Computed values

Q: What does optPBE-vdW give for NpZn3 (Pm-3m) (remark: not the ground state)?
A: The net magnetization is 0.0 Bohr magnetons per atom.

Q: What does DFT-LDA give for calcite-type iron(III) borate (-2% strain applied along the [0001] axis)?
A: The net magnetization is 0.0 Bohr magnetons per atom.

Task: estimate the DFT-LDA result for Gd3SnS (Pm-3m).
Answer: net magnetization 4.1 Bohr magnetons per atom

Q: What does GGA-PBEsol give for CMn2 (C2/m, monoclinic) (spin-parallel state)?
A: The net magnetization is 1.2 Bohr magnetons per atom.

Q: What does MS-PBEl give for Fe3Pt2Pd (P4/mmm, tetragonal) (moments aligned ↑↑↓)?
A: The net magnetization is 0.6 Bohr magnetons per atom.

Q: What does HSE give for Fe3Ir13 (Amm2, orthorhombic)?
A: The net magnetization is 0.7 Bohr magnetons per atom.

Q: What does r²SCAN give for FePd6Ni2 (Fmmm, orthorhombic) (+2.4% biaxial strain parallel to (001), zero out-of-plane strain)?
A: The net magnetization is 0.8 Bohr magnetons per atom.

Task: estimate the SCAN+rVV10 result for Mn2Pd3Ag4Au2 (C2/m) (spins ferromagnetic).
Answer: net magnetization 0.8 Bohr magnetons per atom

Q: What does revTPSS give for CoNiCu (P4/nmm)?
A: The net magnetization is 0.7 Bohr magnetons per atom.

Task: estimate the r²SCAN result for RhCo3O (Pm-3m, cubic).
Answer: net magnetization 1.3 Bohr magnetons per atom

Task: estimate the HSE result for L12 CrPd3 (Pm-3m) (+0.8% biaxial strain in the (001) plane).
Answer: net magnetization 0.2 Bohr magnetons per atom

Q: What does r²SCAN give for KLiVF6 (P312, trigonal)?
A: The net magnetization is 0.1 Bohr magnetons per atom.

Q: What does GGA-PBEsol give for Mn2Ge (P63/mmc) (-3% uniaxial strain along [0001], other dimensions held)?
A: The net magnetization is 1.3 Bohr magnetons per atom.

Task: estimate the DFT-LDA result for TaIrCoZn (F-43m, cubic).
Answer: net magnetization 0.2 Bohr magnetons per atom

Task: estimate the HSE12s result for Sc6IrCo5 (Cmmm, orthorhombic) (+1.5% strain applied along the [001] axis).
Answer: net magnetization 0.1 Bohr magnetons per atom

Task: estimate the SCAN+rVV10 result for SrCrF6 (Fm-3m, cubic).
Answer: net magnetization 0.2 Bohr magnetons per atom

Task: estimate the r²SCAN result for RbFeF6 (R-3, rhombohedral).
Answer: net magnetization 0.4 Bohr magnetons per atom

Q: What does GGA-PBEsol give for Co3Ir2Si5 (P4/mmm, tetragonal)?
A: The net magnetization is 0.1 Bohr magnetons per atom.

Task: estimate the r²SCAN result for Cu2ZnTiS2Se2 (Ama2).
Answer: net magnetization 0.0 Bohr magnetons per atom

Task: estimate the PBEsol+SOC result for Gd2MnIr4As3 (P-4m2, tetragonal).
Answer: net magnetization 1.6 Bohr magnetons per atom

Task: estimate the DFT-LDA result for CaCoNiGe2 (I-4m2) (-1% biaxial strain in the (001) plane).
Answer: net magnetization 0.0 Bohr magnetons per atom

Task: estimate the GGA-PBEsol result for CoNi5 (P4/mmm, tetragonal).
Answer: net magnetization 0.8 Bohr magnetons per atom

Q: What does TM give for triiron boride (Pnma, orthorhombic) (+2% (010) biaxial strain)?
A: The net magnetization is 1.5 Bohr magnetons per atom.

Q: What does GGA-PBEsol give for FePd7 (Fm-3m, cubic)?
A: The net magnetization is 0.6 Bohr magnetons per atom.